Within r2SCAN+rVV10, Au(111) deposited on WO3(−101) (monoclinic tungsten trioxide structure) is found to have an interfacial distance of 2.28 Å. the interface of In0.4375Al0.5625As0.8125P0.1875 with Hg0.375Zn0.625S0.5Te0.5 on a (110) InAs0.0625P0.9375 substrate was studied in HSE06+SOC, where its valence band discontinuity ΔEv (positive if higher in In0.4375Al0.5625As0.8125P0.1875) equals -0.078 eV, its calculated bandgap of In0.4375Al0.5625As0.8125P0.1875 equals 1.525 eV and its calculated bandgap of Hg0.375Zn0.625S0.5Te0.5 equals 1.114 eV. Cu(001) deposited on Hf-terminated SrHfO3(010) (orthorhombic perovskite structure) was studied in r2SCAN+rVV10, where its interfacial distance equals 1.95 Å. the interface of InP with InxGa1−xP (x = 0.875) on a (001) InP substrate was studied in HSE06+SOC, where its conduction band discontinuity ΔEc (positive if higher in In0.875Ga0.125P) equals 0.008 eV, its valence band discontinuity ΔEv (positive if higher in InP) equals -0.047 eV, its calculated bandgap of InP equals 1.384 eV and its calculated bandgap of In0.875Ga0.125P equals 1.345 eV. a B2 HoRh(110) contact to cubic AgSbF6(110) was studied in r2SCAN+rVV10 with HSE06 band edges (remark: this method failed a lab check: a barrier's change between two metals on one substrate; 4f levels left out), where its electron barrier height equals -0.07 eV and its hole barrier height equals 3.41 eV. Within r2SCAN+rVV10 with HSE06 band edges, a tetragonal Pb2ZrTiO6(110) [perovskite (100)]/orthorhombic Sb2Se3(100) heterostructure is found to have a valence band discontinuity ΔEv (positive if higher in Pb2ZrTiO6) of -0.48 eV. I41/amd Mo2N(001) on Pa-3 CuS2(100) was studied in r2SCAN+rVV10, where its work per unit area to separate the interface into two free surfaces equals 2.28 J/m², its minimum interfacial distance equals 2.40 Å and its CPD equals -1.47 eV. a cubic InSb(100)/tetragonal InGaSb2(001) [zincblende (100)] heterostructure, fit 4 was studied in r2SCAN+rVV10 with HSE06 band edges (remark: not checked against measurements), where its valence band discontinuity ΔEv (positive if higher in InSb) equals -0.10 eV and its conduction band discontinuity ΔEc (positive if higher in InSb) equals -0.13 eV.